Calculated properties

P substituting for Al at the Σ7 (321)[-111] symmetric tilt grain boundary in CsCl-type RuAl, one Al atom replaced by solute per 1.00 nm² of GB, 1.3 Å from the boundary plane by r2SCAN (remark: not checked against measurements) -> impurity segregation energy with respect to a substitutional lattice site in bulk RuAl (negative if bound) -0.02 eV